First-principles data

HSE06 run on AgInSn (space group F-43m), on the lattice of CuInSn finished: near-Fermi-level density of states (DOS, window half-width ≈ 0.2 eV) = 0.268 states/eV per atom, average Fermi velocity = 14.12 10⁵ m/s
PBEsol run on NiV (space group P4/mmm), under uniaxial strain of +1% in the [001] direction finished: near-Fermi-level density of states (DOS, window half-width ≈ 0.2 eV) = 0.899 states/eV per atom, average Fermi velocity = 3.699 10⁵ m/s, energy difference ΔE with respect to the unstrained lattice = 0.881 meV atom⁻¹, uniaxial stress (+ tensile, − compressive) = 2.797 GPa
PBEsol run on TaNbPd6 (space group P-6m2), +2% biaxial strain in the (11-20) plane, other dimensions held finished: near-Fermi-level density of states (DOS, window half-width ≈ 0.2 eV) = 0.526 states/eV per atom, energy difference ΔE with respect to the unstrained lattice = 18.65 meV atom⁻¹, mean in-plane stress (negative in compression) = 9.468 GPa
PBEsol run on Ag₈Ga (space group I4/mmm) (remark: doubtful) finished: near-Fermi-level density of states (DOS, window half-width ≈ 0.2 eV) = 0.300 states/eV per atom
PBEsol run on Pd2Ge (space group P4/nmm), +2.4% biaxial strain in the (001) plane, other dimensions held finished: near-Fermi-level density of states (DOS, window half-width ≈ 0.2 eV) = 0.200 states/eV per atom, energy difference ΔE with respect to the unstrained lattice = 17.85 meV atom⁻¹, mean in-plane stress (negative in compression) = 7.501 GPa
PBEsol+SOC run on Heusler Co₂MnSi finished: near-Fermi-level density of states (DOS, window half-width ≈ 0.2 eV) = 0.299 states/eV per atom, maximum local spin moment = 2.934 μ_B, largest single-atom μ_orb (magnitude) = 0.027 μ_B; vs experimental value: ordered moment 3.57 μB (Heusler, for Mn)
HSE06 run on Cr₂N₄NbW (space group P3m1), biaxially strained by +1.6% in the (0001) plane finished: near-Fermi-level density of states (DOS, window half-width ≈ 0.2 eV) = 0.214 states/eV per atom
r²SCAN run on NiPdRh₄Zr₂ (space group Cmmm) finished: near-Fermi-level density of states (DOS, window half-width ≈ 0.2 eV) = 0.948 states/eV per atom
AM05 run on Fe₄GaTi₃ (space group P4/mmm), biaxially strained by +4.5% in the (001) plane finished: near-Fermi-level density of states (DOS, window half-width ≈ 0.2 eV) = 0.852 states/eV per atom
PBEsol run on PdPtGe (space group P63mc), +1.2% biaxial strain in the (0001) plane finished: near-Fermi-level density of states (DOS, window half-width ≈ 0.2 eV) = 0.367 states/eV per atom, energy difference ΔE with respect to the unstrained lattice = 2.860 meV atom⁻¹, mean in-plane stress (negative in compression) = 2.414 GPa
HSE12s run on AsLaSbZn₂ (space group P4/nmm) finished: near-Fermi-level density of states (DOS, window half-width ≈ 0.2 eV) = 0.328 states/eV per atom
r²SCAN run on Co₃Ni₂PdPt₂ (space group Pmmm) finished: near-Fermi-level density of states (DOS, window half-width ≈ 0.2 eV) = 0.794 states/eV per atom, spin polarization near EF = -63.97 %, maximum local spin moment = 2.097 μ_B
PBEsol run on CsTe₂Tm (space group R3̄m) finished: near-Fermi-level density of states (DOS, window half-width ≈ 0.2 eV) = 2.405 states/eV per atom, average Fermi velocity = 0.660 10⁵ m/s, spin polarization near EF = -84.80 %, maximum local spin moment = 1.518 μ_B
HSEsol+SOC run on AlLu₂Si₂ (space group Immm) finished: near-Fermi-level density of states (DOS, window half-width ≈ 0.2 eV) = 0.367 states/eV per atom
LDA run on NbIr2Co (space group Ama2) finished: near-Fermi-level density of states (DOS, window half-width ≈ 0.2 eV) = 0.614 states/eV per atom
HSE06 run on Ge₂NZr₆ (space group P3̄1m), (112̄0) in-plane biaxial strain of +2%, no out-of-plane cell relaxation finished: near-Fermi-level density of states (DOS, window half-width ≈ 0.2 eV) = 0.632 states/eV per atom, energy difference ΔE with respect to the unstrained lattice = 12.36 meV atom⁻¹, mean in-plane stress (negative in compression) = 4.641 GPa
AM05 run on CePt (space group Cmcm) finished: near-Fermi-level density of states (DOS, window half-width ≈ 0.2 eV) = 3.118 states/eV per atom, average Fermi velocity = 1.242 10⁵ m/s, spin polarization near EF = 50.76 %, maximum local spin moment = 0.382 μ_B
LDA run on HfMn2As2 (space group I4/mmm) finished: near-Fermi-level density of states (DOS, window half-width ≈ 0.2 eV) = 0.795 states/eV per atom
r²SCAN+SOC run on Ge₂MoV₂ (space group P4/mbm), (110) in-plane biaxial strain of +2%, no out-of-plane cell relaxation finished: near-Fermi-level density of states (DOS, window half-width ≈ 0.2 eV) = 0.838 states/eV per atom
GAM run on Fe₃Mn₃Ni₂Pt₂ (space group P4mm), pressure: 6 GPa finished: near-Fermi-level density of states (DOS, window half-width ≈ 0.2 eV) = 0.680 states/eV per atom, spin polarization near EF = -31.52 %, maximum local spin moment = 3.743 μ_B
SCAN run on WMo (space group Cmme) finished: near-Fermi-level density of states (DOS, window half-width ≈ 0.2 eV) = 0.486 states/eV per atom, average Fermi velocity = 7.754 10⁵ m/s
r²SCAN run on Heusler Co₂GaMn, biaxially strained by +3.6% in the (001) plane finished: near-Fermi-level density of states (DOS, window half-width ≈ 0.2 eV) = 0.697 states/eV per atom, average Fermi velocity = 2.208 10⁵ m/s, spin polarization near EF = 9.48 %, maximum local spin moment = 2.908 μ_B; vs experimental value: unstrained Co2GaMn (L21, Fm-3m): ordered moment 3 μB (for Mn)
PBEsol run on InMg₇ (space group P6̄m2) finished: near-Fermi-level density of states (DOS, window half-width ≈ 0.2 eV) = 0.410 states/eV per atom
r²SCAN run on Ge₄Pd₃Ru (space group Pm), biaxially strained by +1% in the (001) plane finished: near-Fermi-level density of states (DOS, window half-width ≈ 0.2 eV) = 0.358 states/eV per atom, energy difference ΔE with respect to the unstrained lattice = 1.963 meV atom⁻¹, mean in-plane stress (negative in compression) = 2.052 GPa